compound & space group & functional & static index of refraction (electronic only) & clamped-ion dielectric permittivity ε(∞) & 589 nm refractive index & long-wavelength refractive-index anisotropy & birefringence at a wavelength of 589 nm & Abbe number \\
\hline
Tl3Ca2Cl7 & Cmmm & r2SCAN+rVV10 shifted to the HSE06 gap & 1.88 & 3.54 & 1.93 & 0.026 & 0.029 & 25 \\